## AlB$_{5}$N$_{6}$(100) surface (C2), 7.9 Å film
HSE06 results
VBM depth below vacuum: 7.70 eV

## Cs2ZnCl4F (P4/mmm)
PBEsol results
N(E) within ~0.4 eV of E$_{F}$: 1.422 states/eV per atom

## Sr2FeNiO6 (Fm-3m), neutral O vacancy, 40-atom cell
r2SCAN results
largest single-site spin moment (m$_{max}$): 2.937 Bohr magnetons

## sinoite (Si$_{2}$N$_{2}$O), Nb substituting for Si (Nb$_{Si}$), 1 in 16
HSE06 results
remark: doubtful: two programs disagree under PBEsol
largest single-site spin moment (m$_{max}$): 0.483 Bohr magnetons

## Nb$_{3}$As$_{2}$P(010) surface (Imm2), 10.2 Å film
PBEsol results
vacuum work function: 4.63 eV

## W$_{8}$Ti (I4/mmm)
PET-OMAD-S (machine-learned potential) results
K$_{0}$: 267 GPa

## NiMoSrP$_{2}$ (I-4m2)
PBEsol results
formation energy from the elements: -0.81 eV atom⁻¹

## LaRhAsF (P4/nmm)
HISS results
remark: doubtful: the average over energy may be far from the value at the Fermi level itself, and can even change the other way
N(E) within ~0.2 eV of E$_{F}$: 0.172 states/eV per atom

## GaAlS3 (Cmc21), sheet, 1 layer
r2SCAN+D3(BJ) results
hole effective mass (harmonic mean over directions): 2.984 m0

## wurtzite-stannite SnHgAg$_{2}$Se$_{4}$, Si substituting for Sn (Si$_{Sn}$), 1 in 4
HSE06 results
computed widest gap in the density of states around E$_{F}$: 0.596 eV
computed HOMO-LUMO gap: 0.596 eV

## Al$_{2}$Pd, thin (110)-oriented layer, about 15 Å thick, with Cd for the outermost Al
r2SCAN results
vacuum work function: 4.18 eV

## Cu2CdSiS4 (Pmn21), Sb substituting for Si, 1 in 4
HSE06 results
computed widest gap in the density of states around E$_{F}$: 0.770 eV
computed HOMO-LUMO gap: 0.598 eV
total spin moment m$_{s}$ of the cell: 1 Bohr magnetons
largest single-site spin moment (m$_{max}$): 0.183 Bohr magnetons
measured: undoped Cu2CdSiS4 (wurtz-stannite, Pmn21): band gap = 2.45 eV (300 K, indirect)

## RbHSeO$_{4}$ (P1), F substituting for O (F$_{O}$) (site 5 of 12), 8.33% F
r2SCAN+D3(BJ) results
total spin moment m$_{s}$ of the cell: 1 Bohr magnetons
largest single-site spin moment (m$_{max}$): 0.224 Bohr magnetons

## ScGeBiTe$_{4}$ (R3m), atomically thin sheet, 1 layer
r2SCAN+rVV10 results
cleavage energy E$_{cl}$: 0.38 J/m2

## NiCu2Al (P4/mmm), Zn substituting for Al, 25% Zn
HSE03 results
N(E) within ~0.4 eV of E$_{F}$: 0.311 states/eV per atom

## orthorhombic perovskite CrCaO$_{3}$(001) surface, 10.5 Å film
r2SCAN+rVV10 results
remark: not the ground state; doubtful: it includes the strain energy of another functional's geometry
surface energy per unit area: 1.40 J/m2

## TaPtSe3Te (Cm), sheet, 1 layer
HSE06+D3(BJ) results
remark: doubtful
vacuum work function: 4.26 eV

## BaAu2BiSb (P4/nmm), (100) surface, 9.9 Å film
r2SCAN results
average nearest-neighbour interatomic distance: 2.894 Å
film thickness measured between the outermost atomic centers: 7.928 Å
min. internuclear distance: 2.671 Å

## Au$_{11}$CuSi$_{2}$ (Cm), far pair
r2SCAN+SOC results
remark: doubtful: it includes the strain energy of another functional's geometry
binding energy E$_{b}$ of the defect pair (negative for attraction): 0.076 eV

## Pd$_{2}$LaMgGe$_{2}$, thin (10-10)-oriented layer, about 8 Å thick (on the ordered crystal's own axes), with Ni for the outermost Pd
HISS+SOC results
computed bandgap energy: 0.00 eV

## monoclinic Hf$_2$NbWC$_4$ (C2/m, No. 12)
r2SCAN+SOC results
remark: doubtful: it includes the strain energy of another functional's geometry
formation energy from the elements: -0.74 eV atom⁻¹

## HfNAt (Pmmn), atomically thin sheet, 1 layer
HSE06+D3 results
conduction band minimum below the vacuum level: 3.57 eV

## AlFe$_{8}$Ti$_{3}$ (P3m1), neutral vacant Fe site (Va$_{Fe}$) (site 1 of 4), 36-atom cell, from the pure elements
SevenNet-0 (machine-learned potential) results
formation energy E$_{f}$: 1.62 eV

## Pd$_{3}$Ta(100) surface (Pmmn), 6.8 Å film
HISS results
N(E) within ~0.2 eV of E$_{F}$: 0.291 states/eV per atom